Crystal; Case; Functional; Remark; Vertical distance between the topmost and bottommost atoms [angstrom]; Height of the middle anion above the metals' mean [Å]; OOP 2D polarization (positive when pointing up) [pC/m]; ΔV (vacuum above minus vacuum below) [V]
ML α-In₂Se₃; relaxed from a polar start, fourfold metal below and sixfold above; r2SCAN+rVV10; "not checked against measurements; another form is lower than the polar one"; 6.75; 0.412; -12.06; -1.363